Calculated properties

r²SCAN on HSE06 geometries run on 4H-SiC, pair made of a silicon vacancy and a vanadium substitutional on silicon, 4H polytype, charge -1, spin 1, on the hexagonal site of Si and the quasi-cubic site of Si, about Cs symmetry, nucleus: Si with 4 C at 1.83 to 1.91 Å, 3.68 Å from the atom with the most spin, mean of 2 alike (remark: the isotropic part lacks core polarization) finished: isotropic hyperfine constant a(²⁹Si) = 12.2 MHz, ²⁹Si anisotropic HFCC A_aniso (A∥ = A_iso + 2A_aniso) = -0.56 MHz